Calculated properties

crystal & symmetry & case & functional & remark & net magnetization [μB per atom] \\
\hline
AgCo$_2$NiF$_8$(010) & Cmmm, orthorhombic & 10.2 Å thick & HSEsol & not the ground state & 0.8 \\